Calculated properties

At the BEEF-vdW on rev-vdW-DF2 geometries level, an ordered monolayer of the thiol C11H24OS (R-SH → RS* + ½ H2, R = 11-hydroxyundecyl) on bare Rh(111) (4.02 molecules per nm², 1 per cell) (remark: not checked against measurements) shows a grafting energy per molecule from the vapour onto the ungrafted surface (favourable when negative) of -2.31 eV and a substrate workfunction (WF) before SAM deposition of 5.36 eV.
According to TASK, a silicon vacancy near the interface of SiO2 with the two polar faces of 4H-SiC in model 3 (0.6 Å into the 4H-SiC from interface 1, the Si face, (0001), of 4H-SiC against SiO2, at a site bonded to 3 C + 1 O) (remark: one site in one model; includes a wider rearrangement of the stack; the same calculation in HSE06 missed its lab check) has an effective correlation energy U_eff at charge state -2 of 1.18 eV and an effective correlation energy U_eff at charge state -3 of 0.69 eV.
According to r2SCAN+rVV10//rev-vdW-DF2, the reaction N2H4* → NH2NH* + H* on Mo(110) with 1.1 toluene per nm² preadsorbed (1.75 nm² cell) (remark: the same calculation in rev-vdW-DF2 missed its lab check on clean surfaces' barriers) has an activation energy from the adsorbed reactant of 0.50 eV and a reverse activation energy relative to the separately adsorbed products of 1.94 eV.
At the rev-vdW-DF2 level, Cu(P(CH3)3)(acac) adsorbed on Al-terminated θ-CuAl2(001) precovered with 5.5 CH3 per nm² (1.83 nm² cell, acac: acetylacetonate) (remark: this method missed its lab check on clean surfaces; the surface itself rearranges; the layer rearranges into a higher form than its reference, and a lower one may exist; it may split as it lands; a bond is so stretched that an adsorbate may be little more than its pieces; the clean surface was searched harder than the layer) shows a change in adsorption energy relative to the clean surface (positive = weaker binding) of 0.84 eV.
At the r2SCAN+rVV10 level, (La, N) co-substituted perovskite BaTiO3 (1 La on Ba sites and 1 N on O sites per 8 formula units) (lowest arrangement found, stress-free, space group Cm) (remark: not checked against measurements) shows an ECoN(La) of 11.2, a maximum La displacement from the ideal position of 0.19 Å, an average bond length dav of Ti of 1.961 Å, a smallest nearest-neighbor distance around Ti of 1.813 Å, an ECoN(Ti) of 5.4 and a maximum Ti displacement from the ideal position of 0.22 Å.
At the vdW-DF2 level, ZnEt2 adsorbed on bare Re(0001) (coverage 0.95 per nm², reacted: split into ZnC2H5 (on Re) and C2H5 (on Re), 1 Zn-C bond opened) shows a minimum Zn-Re distance between adsorbate Zn and surface Re of 2.81 Å.
According to r2SCAN ΔSCF on HSE06 geometries, an O atom (bonded to 3 Hf at 2.08 to 2.12 Å; 3.1 Å from the defect's centre; 2.4 Å into the amorphous HfO2 from the interface) at a Si dangling bond (backed by three Si) with added F (charge 0; 0.1 Å into the amorphous HfO2 from the interface) in a stack of HfO2-on-silicon system with (001) substrate orientation (remark: atoms' shifts narrowly missed their lab check; one small model of the interface) has an O 1s core-level shift with respect to the mean binding energy in the interior of a-HfO2 without the defect of -0.10 eV.
According to BEEF-vdW on rescaled rev-vdW-DF2 geometries, outward diffusion of P at the Si/Ti-terminated TiSi(210) surface (axes b < c < a, 1.0 P atoms/nm², from its most stable site 2.15 to 4.3 Å deep to that up to 2.15 Å deep) (remark: not checked against measurements; metastable, as a structure with a displaced host atom lies over 1 eV lower; the saddle leads to a state with a displaced host atom; not the effective barrier, as the route passes a lower minimum that would trap the atom) has an ETS − EIS without zero-point energy of 0.84 eV.
At the DD-r2SCAN level, Pt on Zr's site in monoclinic ZrO2 (P21/c) (net spin 1 μB at charge -3 and 0 μB at charge -4, in a metastable form at charge -3) (remark: it has rearranged away from the named sites; one charge is never the lowest (negative U); such values missed their lab check) shows an Eem for electron capture at q = -3 (vertical, if radiative) of 0.47 eV and a vertical absorption energy for exciting an electron from the defect at charge -4 to the conduction band of 3.26 eV.
According to HSE06 (relaxed in HSE06), H interstitial in an amorphous Sn-Zn mixed oxide (Sn:Zn = 1:1 by moles of metal) (mean over sites, Fermi level at the conduction band minimum, against ½H2) (remark: a learned potential made the glass; not checked against measurements; some of its traps are shallow in r2SCAN, and may ionise in a larger cell) has an energy of formation for charge state -1 of 0.34 eV.
According to ωB97X-D3(BJ), the gas-phase oxidative addition Rh(MeCp) + CH4 → RhH(MeCp)(CH3) has a distance in the product between the formerly bonded C and H atoms of 2.33 Å, a BO_Mayer(C–H) of the broken bond in the product of 0.07, a d(Rh–C) of the new bond in the product of 2.03 Å, a MBO of the newly formed Rh–C bond in the product of 0.97, a d(Rh–H) of the new bond in the product of 1.56 Å and a MBO of the newly formed Rh–H bond in the product of 0.88.
According to ωB97X-D3(BJ), gaseous CoH(iPr-amd) (name: (N,N'-diisopropylacetamidinato)hydridocobalt) has a vibrational zero-point energy of 6.813 eV.
At the ωB97M-V/SMD//B3LYP-D4 level, the aqueous-phase oxidation of Ga(OH)2(H2O)-AsH2 (a model cluster for GaAs) with H2O2 at the Ga-As bond (1 further explicit water, etchant at 1 mol/L, a third alternative to the lowest path found, one-step oxidation) (remark: this method missed its lab check; a closed shell was kept, though an open one is lower; the metal has fewer neighbors than in many solids, so may react far more easily than its film; the metal may hold too few waters; ωB97M-V's barriers on metals are below measured ones) shows an activation free energy at 25 °C (largest rise from the reactants or any earlier minimum) of 142.1 kJ mol⁻¹.
According to r2SCAN on r2SCAN+rVV10 geometries, an isolated slab with 8 metal-atom layers built from bulk P42/nmc Hf0.5Zr0.5O2 in the (100) orientation (indexed on a 3.6 × 3.6 × 5.2 Å cell, Hf and Zr in alternate planes, with 1 × (O added as a peroxide) on each face per 37 Å² cell) (remark: not checked against measurements; the bare film is only metastable; it may have no barrier to the lower form; only metastable) has an adsorption energy per O atom as peroxide, relative to the bare film and O2 (negative if favorable) of 0.098 eV.
According to GGA-PBEsol, BeSe (F-43m) (in shear on (111) along [1-10], other stresses relaxed) (remark: not checked against measurements) has an engineering shear strain γm corresponding to the stress maximum of 38.5 %.
At the r2SCAN+rVV10 level, the reaction O-H* + Sn(OMe)4 → O-Sn(OMe)3* + MeOH (first ligand exchange) on α-Al2O3(0001) hydroxylated to 15.3 bridging OH/nm² (1.37 nm² cell) shows a saddle-point distance R(H···O) of the bond formed in the reaction of 1.79 Å, a saddle-point distance R(Sn···O) of the bond formed in the reaction of 2.04 Å, a saddle-point distance R(O···H) of the bond broken in the reaction of 0.99 Å, a saddle-point distance R(Sn···O) of the bond broken in the reaction of 2.03 Å and a transition-state ν_imag (lower bound) of 947 1/cm.